First-principles data

| Formula | Space group | Case | Theory | Remark | Result |
|---|---|---|---|---|---|
| Y2VIr3 | R-3m | - | DFT-LDA | - | density of states within about 0.4 eV of the Fermi level 0.608 states/eV per atom |
| M-type GdTaO4 | C2/c | Re substituting for Ta, 25% Re | GGA-PBEsol | doubtful | mean distance from the doped site to its 4 nearest neighbours 1.892 Å |
| scandium vanadium oxide ScVO₃ | R3̄, No. 148 | - | GGA-PBEsol | - | lowest optical phonon at the zone centre (negative if imaginary) 185.2 cm⁻¹ |
| ordered Hf₀.₆Zr₀.₂Ti₀.₂N | R3m, No. 160 | - | r²SCAN | - | lattice constant a 3.177 Å; lattice constant c 38.79 Å |
| ScSb₅Se₃Te₆ | Cm, No. 8 | two-dimensional crystal, 2 layers | MS1 | doubtful | electron affinity 4.59 eV |
| K2NaCrH6 | Fm-3m | neutral H vacancy, 30-atom cell, from the pure elements | WC | doubtful: it includes the strain energy of another functional's geometry | formation energy 1.11 eV |
| MgHg₂SSe₂ | Cmc2₁, No. 36 | (010) slab, 3.6 Å film | HSE12s | - | ionization potential 6.14 eV |
| intermetallic PdAlPb | F4̄3m, No. 216 | - | GGA-PBEsol | - | volume 20.8 Å³ per atom |
| intermetallic Hf₅In | P6̄2m, No. 189 | - | r²SCAN | - | density of states within about 0.2 eV of the Fermi level 0.650 states/eV per atom |
| In5GaN6 | P2 | neutral N vacancy (next to 4 In), 24-atom cell | HLE17 | - | calculated widest gap near the Fermi level 0.985 eV; calculated gap between filled and empty levels 0.000 eV |
| intermetallic Ta₃Au | P4/mmm, No. 123 | (110) slab, 4.8 Å film | HSE | - | work function 4.55 eV |
| MnCo4Ni4 | I4/mmm | (100) surface, 7.4 Å film | HSE | doubtful: it includes the strain energy of another functional's geometry | surface energy 2.02 J/m² |
| Pb4Se3Te | Imm2 | (100) surface, 12.4 Å film | HSE | doubtful: it includes the strain energy of another functional's geometry | surface energy 0.13 J/m² |
| wurtzite-stannite copper zinc silicon sulfide | - | point defect Ta_{Zn}, 1 in 4 | r²SCAN | - | net spin moment of the cell 1 μB; largest spin moment on one atom 0.544 μB |
| In₄Ga₂N₅As | P1, No. 1 | neutral point defect Vac_{N} (site 4 of 5), 24-atom cell, from the pure elements | GGA-PBEsol | - | formation energy 0.81 eV |
| Ti₂F₃Br₃ | Amm2, No. 38 | - | r2SCAN+D3(BJ) | - | volume 23.0 Å³ per atom |